DFT results

When PoBiBr (space group P3m1) (+2% uniaxial strain along [11-20]) is calculated with rev-vdW-DF2, the mean electron mass is 0.12 m_e.
When K4WO5 (space group I4, tetragonal) (-1% (110) biaxial strain) is calculated with PBEsol, the mean electron mass is 0.74 m_e.
When ZrTeHI (space group R3m, rhombohedral) is calculated with rev-vdW-DF2, the mean electron mass is 0.76 m_e.
We ran M06-SX on CsCl-type SrTe (space group Pm-3m, cubic) (at a pressure of 1 GPa) and found that its mean electron mass is 0.34 m_e.
We ran HSE06 on Hg2GaAlCl4 (space group Cm) and found that its mean electron mass is 0.56 m_e.
We ran r²SCAN+D3(BJ) on C7H13ClN2O5 (space group P21/c, monoclinic) (sheared by +1.2% between the [001] and [010] axes) and found that its mean electron mass is 3.63 m_e.
We ran r²SCAN+rVV10 on La4SnPbO10 (space group P2/m, monoclinic) (+4.5% axial strain along [010] at fixed cross-section) and found that its mean electron mass is 0.43 m_e.
When LiCd2GaSe4 (space group I-4) is calculated with MGGAC, the mean electron mass is 0.21 m_e.